DFT results

When Pt-site Pd in Al3NiPt2 [P-4m2] (1 in 8) is calculated with HSE12s, the electronic density of states near the Fermi level (within about 0.4 eV) is 0.366 states/eV per atom. When Sb-site Ge (site 2 of 3) in Al2AsSb [Cm] (1 in 8) is calculated with PBEsol, the electronic density of states near the Fermi level (within about 0.4 eV) is 0.323 states/eV per atom. When Al-site Hg in AlPtMo3Nb3 [R3] (1 in 4) is calculated with PBEsol, the electronic density of states near the Fermi level (within about 0.4 eV) is 1.039 states/eV per atom. We ran BLYP on neutral antisite P on the Mn sublattice in PdMnP [P31m] (27-atom cell) and found that its electronic density of states near the Fermi level (within about 0.4 eV) is 0.617 states/eV per atom, its spin polarization P close to the Fermi level is -33.20 %, its total spin moment per cell is 16.31 μB and its largest local spin magnetic moment μ_spin is 2.538 μB. We ran SCAN+rVV10 on a neutral Cu-site vacancy (next to 2 Ag, 5 Al and 5 Cu) in Al5Cu2Ag [Cm] (24-atom cell) and found that its electronic density of states near the Fermi level (within about 0.4 eV) is 0.292 states/eV per atom. We ran HSE06 on KAg2 [P63/mmc] and found that its electronic density of states near the Fermi level (within about 0.4 eV) is 0.231 states/eV per atom. We ran rev-vdW-DF2 on Sn-site Ge (site 1 of 3) in Sn4ZnPd3La2 [C222] (1 in 12) and found that its electronic density of states near the Fermi level (within about 0.4 eV) is 0.430 states/eV per atom. When Hg substituting for Au (4-fold site) in Ba2PdAu3Zn4 [P-4m2] (1 in 12) is calculated with r2SCAN, the electronic density of states near the Fermi level (within about 0.4 eV) is 0.463 states/eV per atom. When Ag-site Pb in Al7Ag2La2Sr [C2/m] (1 in 6) is calculated with r2SCAN+SOC, the electronic density of states near the Fermi level (within about 0.4 eV) is 0.351 states/eV per atom. When Mo9Ta2 [P-1] is calculated with PBEsol (remark: doubtful: it relaxed to a cell whose proportions differ from the given one's by over 8%), the electronic density of states near the Fermi level (within about 0.4 eV) is 0.522 states/eV per atom, the arithmetic mean of the Voigt and Reuss shear moduli is 120.8 GPa, the VRH-averaged elastic modulus E is 315.2 GPa, the VRH Poisson's ratio is 0.304, the polycrystalline longitudinal sound velocity is 6.036 km s⁻¹ and the transverse wave speed cT in a polycrystalline solid is 3.201 km s⁻¹. We ran r2SCAN on Ti-site Mg (site 2 of 2) in Ti3Ta5C8 [C222] (1 in 6) and found that its electronic density of states near the Fermi level (within about 0.4 eV) is 0.261 states/eV per atom. We ran LDA on TiPdNiSn [F-43m] and found that its electronic density of states near the Fermi level (within about 0.4 eV) is 0.701 states/eV per atom. When Se-site Te in Pd3Se4 [I4_1/amd] (1 in 16) is calculated with r2SCAN, the electronic density of states near the Fermi level (within about 0.4 eV) is 0.497 states/eV per atom. We ran PBEsol on a neutral Mn-on-Ti antisite in InMnTiS3 [Cmcm] (36-atom cell) (remark: not the ground state) and found that its electronic density of states near the Fermi level (within about 0.4 eV) is 0.569 states/eV per atom, its spin polarization P close to the Fermi level is -30.85 %, its total spin moment per cell is 18.56 μB and its largest local spin magnetic moment μ_spin is 2.643 μB. We ran PBEsol on NbPd6Au2 [Immm] and found that its electronic density of states near the Fermi level (within about 0.4 eV) is 0.506 states/eV per atom and its excess enthalpy over a mechanical mixture of I4/mmm NbPd8 and I4/mmm NbAu8 is -77.44 meV atom⁻¹. When PtHfSe2Te2 [P-3m1] is calculated with BEEF-vdW, the electronic density of states near the Fermi level (within about 0.4 eV) is 0.209 states/eV per atom. We ran PBEsol on Ga substituting for Co (site 2 of 2) in C14 TaCo2 [P63/mmc] (4.17% Ga) and found that its electronic density of states near the Fermi level (within about 0.4 eV) is 1.347 states/eV per atom, its total spin moment per cell is 0.000 μB and its largest local spin magnetic moment μ_spin is 0.000 μB. When a neutral Sn-site vacancy in SnAu2BaSb [I-4m2] (25-atom cell) is calculated with optB88-vdW, the electronic density of states near the Fermi level (within about 0.4 eV) is 0.393 states/eV per atom. We ran optB88-vdW on Pt-site Pd in PtRu4 [P6_3/mmc] (12.5% Pd) and found that its electronic density of states near the Fermi level (within about 0.4 eV) is 0.950 states/eV per atom. We ran LDA (VWN) on InNiRuZr [F-43m] and found that its electronic density of states near the Fermi level (within about 0.4 eV) is 0.675 states/eV per atom. When Zn substituting for Si in HfWSi [Pnma] (1 in 8) is calculated with HSE06, the electronic density of states near the Fermi level (within about 0.4 eV) is 0.251 states/eV per atom. When Mg6SrGe2 [P4/mmm] is calculated with HSE12s, the electronic density of states near the Fermi level (within about 0.4 eV) is 0.292 states/eV per atom. When a neutral Ca-site vacancy (site 2 of 2) in YCa4Se5 [I4/mmm] (30-atom cell) is calculated with r2SCAN, the electronic density of states near the Fermi level (within about 0.4 eV) is 0.098 states/eV per atom. We ran WC on Zn3RhCa2 [R-3m] and found that its electronic density of states near the Fermi level (within about 0.4 eV) is 0.597 states/eV per atom.